DFT results

At the r2SCAN, against HSE06's band edges level, the nitrogen interstitial in PdSe (space group P4_2/mbc) shows a defect's donor level, below the conduction-band bottom of 0.49 eV, a defect's acceptor level, above the valence-band top of 0.88 eV and a defect's deepest level, from the nearer band edge of 0.43 eV. According to a hydrogen-like model (on r2SCAN's band mass), Tl on Ni's site in NiSi64 (space group R-3m) (remark: a hydrogen-like estimate) has a defect's donor level, below the conduction-band bottom of 0.05 eV and a defect's deepest level, from the nearer band edge of 0.05 eV. According to r2SCAN+rVV10, against HSE06's band edges, the zinc interstitial in AgMg2AlTe4 (space group I-42m) has a defect's donor level, below the conduction-band bottom of 1.45 eV and a defect's deepest level, from the nearer band edge of 1.22 eV. According to a hydrogen-like model (on r2SCAN's band mass), zinc replacing silver in Ag2Ga2Se3S (space group C2) (remark: a hydrogen-like estimate) has a defect's donor level, below the conduction-band bottom of 0.02 eV and a defect's deepest level, from the nearer band edge of 0.02 eV. According to r2SCAN, against HSE06's band edges, cobalt replacing gallium in Ga3AlP4 (space group P-43m) has a defect's donor level, below the conduction-band bottom of 2.06 eV, a defect's acceptor level, above the valence-band top of 0.61 eV and a defect's deepest level, from the nearer band edge of 0.61 eV. According to r2SCAN, against HSE06's band edges, an oxygen self-interstitial in K2NiF4-type Ca2SiO4 has a defect's donor level, below the conduction-band bottom of 5.39 eV, a defect's acceptor level, above the valence-band top of 3.05 eV and a defect's deepest level, from the nearer band edge of 3.05 eV. According to a hydrogen-like model (on r2SCAN+rVV10's band mass), the silver interstitial in Cd5TeSe4 (space group P3m1) (remark: a hydrogen-like estimate) has a defect's donor level, below the conduction-band bottom of 0.02 eV and a defect's deepest level, from the nearer band edge of 0.02 eV. At the r2SCAN, against HSE06's band edges level, the hydrogen interstitial in Cu2Al2TeS3 (space group C2) shows a defect's donor level, below the conduction-band bottom of 1.45 eV, a defect's deepest level, from the nearer band edge of 1.19 eV, a defect's acceptor level, above the valence-band top of 1.19 eV and a formation energy of interstitial H⁺ at the valence-band top of 0.81 eV. At the r2SCAN, against HSE06's band edges level, zinc replacing phosphorus in beta-CdP2 (space group P4_32_12) shows a defect's donor level, below the conduction-band bottom of 1.11 eV, a defect's acceptor level, above the valence-band top of 1.20 eV, a defect's deepest level, from the nearer band edge of 1.03 eV, a peak of the defect's emission of 0.60 eV and a defect's classical barrier to capture of 0.18 eV. According to r2SCAN, against HSE06's band edges, the sulfur interstitial in YScO3 (space group Ibca) has a defect's donor level, below the conduction-band bottom of 3.27 eV, a defect's acceptor level, above the valence-band top of 2.61 eV and a defect's deepest level, from the nearer band edge of 2.61 eV. At the r2SCAN, against HSE06's band edges level, the chlorine interstitial in orthorhombic perovskite BaTiO3 shows a defect's donor level, below the conduction-band bottom of 1.87 eV and a defect's deepest level, from the nearer band edge of 1.87 eV. According to r2SCAN, against HSE06's band edges, the hydrogen interstitial in hexagonal Mg3BN3 has a defect's donor level, below the conduction-band bottom of 0.36 eV, a defect's acceptor level, above the valence-band top of 2.17 eV, a defect's deepest level, from the nearer band edge of 0.36 eV and a formation energy of interstitial H⁺ at the valence-band top, from H2 gas of -0.96 eV.